DFT results

the study of adsorption in HSE06+D4 (starting from r2SCAN's structures) run on tetragonal W₂HfN(001) surface [P4/nmm] finished: adsorption energy of H by HSE06+D4 = 0.373 eV
r2SCAN+rVV10 run on tetragonal Ga₂MgSiN₄(110) surface [I-42m] (remark: from the mean of two faces 0.9 eV apart) finished: semilocal electron affinity = 2.64 eV, semilocal ionisation energy = 6.13 eV
r²SCAN run on orthorhombic CoHf₃₆Si₁₇C₁₈ [Amm2] finished: formation energy = -0.83 eV/atom
GGA-PBEsol run on Cr5Si3 [I4/mcm], (110) surface, no spin finished: work function = 4.88 eV
r2SCAN+rVV10 run on Ti2Cu [I4/mmm] finished: share of the equilibrium shape on {001} = 11 %
HSE run on cubic perovskite TiPbO₃ finished: least vertical distance from the electrons' band to the next, near its edge, in HSE06, up to 5 eV = 0.00 eV
r²SCAN run on monoclinic AuAgSe₄(001) surface [P2₁/m] finished: surface energy = 0.26 J/m2
r²SCAN run on monoclinic Sc₃AsTe₂ [C2/m] finished: surface energy of the lowest termination of the easiest face = 0.50 J/m², work function of the lowest termination of the easiest face = 3.42 eV
RPBE run on tetragonal Cd₂Mn₅Si(114) surface [I4/mmm], slab: large finished: adsorption energy of H by RPBE = -0.65 eV, adsorption energy of N by RPBE = -1.15 eV, adsorption energy of H less that of N by RPBE = 0.50 eV
r²SCAN run on tetragonal AlZn₂CuS₄ [I-4] finished: bulk modulus = 83 GPa
r²SCAN run on orthorhombic FeTaAs [Pnma] finished: largest atomic moment = 1.49 μB, magnetisation = 0.00 T, size of the spin polarisation at Fermi level = 0.00 %, lead of parallel spins over the best other order = -54 meV per magnetic atom
r2SCAN+rVV10 run on trigonal GaSiO₃ [P-31m] finished: electrons' distance to the next band at their edge = 2.06 eV, holes' least distance to the next band, among the states near their edge = 1.31 eV, hole mass in the lightest direction = 0.30 mₑ, hole mass in the heaviest direction = 1.61 mₑ, distance from the holes' edge to the other spin's = 0.00 eV, holes' distance to the next band at their edge = 1.50 eV